Computed values

Formula; Symmetry; Theory; Remark; Result
hexagonal GeO₂; -; PBEsol; doubtful; hole effective mass mh* harmonically averaged over directions 5.215 mₑ
L12 Zn₃Nb; Pm3̄m, No. 221; PBE; without LO-TO splitting; highest-frequency Γ mode without LO–TO splitting 235 cm^-1